First-principles data

NiPt2Hf3Ge3 in #156 was studied in r²SCAN-L, where its volume equals 18.5 Å³ per atom. Ga2Al2BAs5 in R3m (-3.6% uniaxial strain along [0001]) was studied in hybrid DFT (HSE06), where its volume equals 20.6 Å³ per atom. InAl3Ga4As6Sb2 in #8 (uniaxial strain ∥ [100]: -1.2%) was studied in DFT (r2SCAN), where its volume equals 24.9 Å³ per atom. Ga2Mo2C in #194 (uniaxial strain ∥ [0001]: -1.6%) was studied in DFT (PBEsol), where its volume equals 14.2 Å³ per atom. AlFeSi2 in #63 (uniaxial strain ∥ [001]: +3%) was studied in PET-OMat-S (machine-learned potential), where its volume equals 13.2 Å³ per atom. ordered W0.8Mo0.2N in #187 was studied in DFT (r2SCAN), where its volume equals 10.2 Å³ per atom. Within DFT (PBEsol), AgBC4N4 in #215 (-1.6% (001) biaxial strain) is found to have a volume of 18.3 Å³ per atom. BiNiPd6 in #123 (uniaxial strain ∥ [001]: -1%) was studied in DFT (r2SCAN) (remark: doubtful), where its volume equals 15.6 Å³ per atom. Li2SrGeSe4 in I-42m (at 2 GPa) was studied in DFT-LDA, where its volume equals 21.7 Å³ per atom. Ni3CoZr2Ge3 in #38 (+2% (001) biaxial strain) was studied in DFT (PBEsol), where its volume equals 14.3 Å³ per atom. PtRu2Nb in #123 was studied in DFT (r2SCAN), where its volume equals 14.8 Å³ per atom. WF4 in #139 was studied in DFT-LDA, where its volume equals 11.4 Å³ per atom.